First-principles data

## Q³ α-cristobalite SiO2(101) surface (4.9 SiOH nm⁻²), loss peak (mostly the bend of OH bonded to Hf and Si) in the infrared difference spectrum (after less before, reacting groups only, field normal to the surface, 20 cm-1 line width) of the step O-HfCl3* + H2Se → O-HfCl2(SeH)* + HCl (earlier: HfCl4 binds at O-H and loses Cl as HCl), simulation cell of 1.6 nm²
r2SCAN+rVV10 results
remark: not checked against measurements; the product may have lower forms
decrease in IR intensity per cell (single-line equivalent, matched by peak height): 72 km/mol

## (2×1)-reconstructed Si(001) with all other surface sites left bare, loss peak (mostly the Si-H stretch of SiH bonded to three Si) in the infrared difference spectrum (after less before, reacting groups only, field normal to the surface, 20 cm-1 line width) of the step Cl* + H* → HCl(g) (at the two atoms of one dimer (Si-Cl and Si-H)), simulation cell of 2.4 nm²
r2SCAN+rVV10 results
remark: not checked against measurements; the product may have lower forms
decrease in IR intensity per cell (single-line equivalent, matched by peak height): 12 km/mol